Computed values

At the r2SCAN+D3(BJ) level, orthorhombic TiBrI₂ [Ama2] (uniaxial [010] strain of +3%, laterally clamped) shows a mean distance to the nearest neighbour of 2.690 Å, a shortest distance from I to its first shell of neighbours of 2.784 Å and a longest distance from I to its first shell of neighbours of 2.797 Å.
At the PBEsol level, Ti5Co4Ag [P4/mmm] (on the lattice of Ti5Co4Cu) shows a mean distance to the nearest neighbour of 2.528 Å and a mean distance from the Ag site to its 14 nearest neighbours of 2.905 Å.
At the PBEsol level, hexagonal NpAlGa [P6/mmm] ((0001) biaxial strain, ε∥ = +3.6%, ε⊥ = 0) shows a mean distance to the nearest neighbour of 2.748 Å, a shortest distance from Np to its first shell of neighbours of 2.687 Å and a longest distance from Np to its first shell of neighbours of 3.185 Å.
At the r2SCAN level, tetragonal Ti₂Ru₄Ni₂Al₃Si [I4mm] ((001) biaxial strain, ε∥ = -3%, ε⊥ = 0) shows a mean distance to the nearest neighbour of 2.490 Å, a shortest distance from Al to its first shell of neighbours of 2.470 Å and a longest distance from Al to its first shell of neighbours of 3.008 Å.
According to r2SCAN, monoclinic La₄Co₂ZnCd₂ [Pm] ((001) biaxial strain, ε∥ = +3%, ε⊥ = 0) has a mean distance to the nearest neighbour of 2.805 Å, a shortest distance from Cd to its first shell of neighbours of 3.065 Å and a longest distance from Cd to its first shell of neighbours of 3.567 Å.
At the r2SCAN level, monoclinic W₁₈O₄₉ ((001) biaxial strain, ε∥ = +1.5%, ε⊥ = 0) shows a mean distance to the nearest neighbour of 1.898 Å, a shortest distance from W to its first shell of neighbours of 1.782 Å and a longest distance from W to its first shell of neighbours of 2.163 Å.
At the r2SCAN+rVV10 level, trigonal VWMoSe₆ [P3m1] (constrained to the NbWMoSe₆ lattice) shows a mean distance to the nearest neighbour of 2.526 Å and a mean distance from the V site to its 6 nearest neighbours of 2.498 Å.
According to HSE06+D3, orthorhombic Cl [Cmce] (uniaxial [100] strain of +2.25%, laterally clamped) has a mean distance to the nearest neighbour of 1.971 Å, a shortest distance from Cl to its first shell of neighbours of 1.971 Å and a longest distance from Cl to its first shell of neighbours of 1.971 Å.
At the r2SCAN+rVV10 level, rhombohedral Al₂B₅N₄P₃ [R3m] (constrained to the Al₂B₅N₄As₃ lattice) shows a mean distance to the nearest neighbour of 1.749 Å and a mean distance from the P site to its first shell of neighbours of 1.948 Å.
At the r2SCAN+rVV10 level, orthorhombic SnSe [Pnma] ([100]–[010] shear strain: +1.2%) shows a mean distance to the nearest neighbour of 2.755 Å, a shortest distance from Se to its first shell of neighbours of 2.755 Å and a longest distance from Se to its first shell of neighbours of 2.776 Å.
At the r2SCAN level, cubic Co₇Ag [Fm-3m] (constrained to the Rh₇Ag lattice) shows a mean distance to the nearest neighbour of 2.712 Å and a mean distance from the Co site to its 12 nearest neighbours of 2.712 Å.
According to r2SCAN, Sn3Zn3SeTe5 [P2/m] (on the lattice of Pb3Zn3SeTe5) has a mean distance to the nearest neighbour of 2.896 Å and a mean distance from the Sn site to its 6 nearest neighbours of 3.135 Å.
At the PBEsol level, rhombohedral LiSbSe₂ [R-3m] (constrained to the InSbSe₂ lattice) shows a mean distance to the nearest neighbour of 2.947 Å and a mean distance from the Li site to its 6 nearest neighbours of 3.009 Å.
According to HSE06, In2W3O12 [Pbcn] (+3% biaxial strain in the (001) plane, other dimensions held) has a mean distance to the nearest neighbour of 1.816 Å, a shortest distance from O to its first shell of neighbours of 1.765 Å and a longest distance from O to its first shell of neighbours of 1.778 Å.
At the PBEsol level, tetragonal ScMnPt₂ [P4/mmm] ((001) biaxial strain, ε∥ = -3.6%, ε⊥ = 0) shows a mean distance to the nearest neighbour of 2.702 Å, a shortest distance from Mn to its first shell of neighbours of 2.702 Å and a longest distance from Mn to its first shell of neighbours of 2.768 Å.
According to r2SCAN, AuAgZn2In2 [P3m1] (on the lattice of AuAgCu2In2) has a mean distance to the nearest neighbour of 2.688 Å and a mean distance from the Zn site to its first shell of neighbours of 2.949 Å.
According to r2SCAN, LuAlC [Cmcm] (on the lattice of YAlC) has a mean distance to the nearest neighbour of 2.188 Å and a mean distance from the Lu site to its 4 nearest neighbours of 2.458 Å.
At the r2SCAN level, LaMoN3 [Ama2] (on the lattice of YMoN3) shows a mean distance to the nearest neighbour of 1.942 Å and a mean distance from the La site to its 6 nearest neighbours of 2.429 Å.
At the HSE06 level, zinc-blende MgSe [F-43m] ((001) biaxial strain, ε∥ = +3%, ε⊥ = 0) shows a mean distance to the nearest neighbour of 2.625 Å, a shortest distance from Se to its first shell of neighbours of 2.625 Å and a longest distance from Se to its first shell of neighbours of 2.625 Å.
According to HSE06, α-AgGaO₂ [R-3m] (uniaxial [0001] strain of +1.6%, laterally clamped) has a mean distance to the nearest neighbour of 2.039 Å, a shortest distance from Ag to its first shell of neighbours of 2.129 Å and a longest distance from Ag to its first shell of neighbours of 2.129 Å.
At the r2SCAN level, tetragonal MoWO₆ [P4mm] (uniaxial [110] strain of -2.4%, laterally clamped) shows a mean distance to the nearest neighbour of 1.799 Å, a shortest distance from Mo to its first shell of neighbours of 1.704 Å and a longest distance from Mo to its first shell of neighbours of 1.907 Å.
According to r2SCAN, orthorhombic Sc₃In₂N₅ [Immm] ((100) biaxial strain, ε∥ = +3%, ε⊥ = 0) has a mean distance to the nearest neighbour of 2.289 Å, a shortest distance from Sc to its first shell of neighbours of 2.243 Å and a longest distance from Sc to its first shell of neighbours of 2.361 Å.
According to rev-vdW-DF2, monoclinic Hg₂Sn₂TeSSe₂ [Cm] (constrained to the Pb₂Sn₂TeSSe₂ lattice) has a mean distance to the nearest neighbour of 2.707 Å and a mean distance from the Hg site to its first shell of neighbours of 2.844 Å.
According to r2SCAN, hexagonal RbHgNO₃Cl₂ [P6₃/mmc] (constrained to the CsHgNO₃Cl₂ lattice) has a mean distance to the nearest neighbour of 1.936 Å and a mean distance from the Rb site to its 12 nearest neighbours of 3.525 Å.
At the r2SCAN level, tetragonal RuNiSi [P4/nmm] (constrained to the PtNiSi lattice) shows a mean distance to the nearest neighbour of 2.351 Å and a mean distance from the Ru site to its 13 nearest neighbours of 2.774 Å.
At the r2SCAN level, tetragonal La₂Pt₂CuAuZn₄ [P-4m2] (uniaxial [110] strain of +2.25%, laterally clamped) shows a mean distance to the nearest neighbour of 2.697 Å, a shortest distance from Cu to its first shell of neighbours of 2.559 Å and a longest distance from Cu to its first shell of neighbours of 2.559 Å.
According to r2SCAN, rhombohedral PtZnPb₂O₆ [R3] (constrained to the PtNiPb₂O₆ lattice) has a mean distance to the nearest neighbour of 2.076 Å and a mean distance from the Zn site to its 6 nearest neighbours of 2.113 Å.
According to HSE06, cubic Rb₂NaNF₆ [Fm-3m] (constrained to the Cs₂NaNF₆ lattice) has a mean distance to the nearest neighbour of 2.139 Å and a mean distance from the Rb site to its 12 nearest neighbours of 3.065 Å.
According to r2SCAN, orthorhombic ZrTiTa₂N₄ [Pmm2] ((001) biaxial strain, ε∥ = +2%, ε⊥ = 0) has a mean distance to the nearest neighbour of 2.208 Å, a shortest distance from Ti to its first shell of neighbours of 2.235 Å and a longest distance from Ti to its first shell of neighbours of 2.267 Å.
At the r2SCAN level, wurtzite-stannite MgCu₂SiSe₄ ((010) biaxial strain, ε∥ = +4.5%, ε⊥ = 0) shows a mean distance to the nearest neighbour of 2.411 Å, a shortest distance from Si to its first shell of neighbours of 2.322 Å and a longest distance from Si to its first shell of neighbours of 2.357 Å.
According to r2SCAN+rVV10, monoclinic PbGe₃Se₆ [Pm] ([100]–[010] shear strain: +4.5%) has a mean distance to the nearest neighbour of 2.560 Å, a shortest distance from Se to its first shell of neighbours of 2.454 Å and a longest distance from Se to its first shell of neighbours of 3.541 Å.
At the PBEsol level, Mg2GdPt9 [R-3m] (on the lattice of Mg2GdNi9) shows a mean distance to the nearest neighbour of 2.455 Å and a mean distance from the Pt site to its first shell of neighbours of 2.409 Å.